Computed values

r²SCAN predicts that a Ga atom (with a share of the trapped electrons; neighbours O at 1.81, 1.85 and 1.89 Å; nearest metal Zn at 2.59 Å; 1.56 Å from the defect) at an O vacancy (charge 0; the missing O was bonded to 1 In, 1 Ga and 1 Zn; nearest metals Ga at 1.6 Å, In at 1.8 Å, Zn at 1.9 Å, Zn at 3.1 Å and Zn at 3.1 Å) in low-density non-crystalline InGaZnO4 (mass density 5.53 g/cm³) (remark: such values missed their lab check; a learned potential made the glass; includes a lasting rearrangement of the glass; the sign means little, as η is near 1) has a nuclear quadrupole coupling constant C_Q of ⁷¹Ga of -14.7 MHz and an electric field gradient asymmetry parameter of 0.91.

r2SCAN+rVV10 gives MgCp2 adsorbed on α-cristobalite SiO2(101) with 4.9 Si-CH3 per nm² (molecular adsorbate, areal density 0.61 nm⁻²) a total Bader charge summed over the adsorbate atoms, net of nuclear charge of 0.02 e and a shift in the local vacuum level above the surface upon adsorption of 0.01 eV.